Calculated properties

crystal; system; functional; remark; ¹⁷O quadrupole coupling C_Q (eQV_zz/h) [MHz]; EFG asymmetry parameter η
low-density a-InGaZnO4 (ρ = 5.24 g/cm³); "O atom (bonded to 1 In, 1 Ga and 1 Zn; 2.92 Å from the defect) at an O vacancy holding one H (charge -1; as H on metal; the missing O was bonded to 1 In, 1 Ga and 1 Zn; nearest metals Ga at 1.7 Å, Zn at 1.9 Å, Zn at 2.9 Å, In at 3.2 Å and In at 3.6 Å)"; DFT (r2SCAN); "such values missed their lab check; a learned potential made the glass; it may ionize in a larger cell; metals trap two of the electrons, and in HSE06 such forms are almost never as stable as charge +1"; 4.58; 0.55